Calculated properties

When ZnBe2N2 (R-3m) is calculated with r2SCAN meta-GGA, the density ρ is 4.17 g/cm^3, the decomposition energy (negative if stable) is 111 meV atom⁻¹ and the cohesive energy Ec is 4.44 eV per atom.
We ran r2SCAN meta-GGA on MgMoB3 (Cmcm, no. 63) and found that its density ρ is 5.29 g/cm^3, its cohesive energy Ec is 5.47 eV per atom and its D(EF) is 0.241 per eV per atom.
We ran r2SCAN meta-GGA on LiGeBO4 (I-4) and found that its density ρ is 3.67 g/cm^3, its decomposition energy (negative if stable) is -16 meV atom⁻¹ and its cohesive energy Ec is 5.55 eV per atom.
When CaSn(BO3)2 (R-3) is calculated with r2SCAN meta-GGA, the density ρ is 4.17 g/cm^3, the decomposition energy (negative if stable) is -20 meV atom⁻¹ and the cohesive energy Ec is 6.08 eV per atom. Experiment gives it a density of 4.2 g/cm³ (nordenskiöldine).